DFT results

Cl on O's site in amorphous In-Zn oxide (In:Zn = 1:2), mean over sites / DD-PBE0 + transition-state theory with r²SCAN prefactors (remark: a learned potential made the glass; not checked against measurements; a lower hop is often missed; one hop doesn't show how mobile it is) / log10 of the Cl jump frequency per second via the lowest-barrier path, q = +1, at 100 °C: -13.5 / log10 of the Cl jump frequency per second via the lowest-barrier path, q = +1, at 250 °C: -5.9 / log10 of the Cl jump frequency per second via the lowest-barrier path, q = +1, at 400 °C: -1.7